According to DFT-HSE06, the (010) surface of Ca-Mg-Au-Ga compound Ca2Mg3Au2Ga (Cm) (6.5 Å thick film) (remark: doubtful: it includes the strain energy of another functional's geometry) has a γ_surf of 0.9 J m⁻².
At the rVV10 level, Sb substituting for Sn (Sb_Sn) (next to 6 Te) in ZrSnS2Te2 (P3m1) (1 out of 8) shows a substitution energy E_sub of 0.2 eV.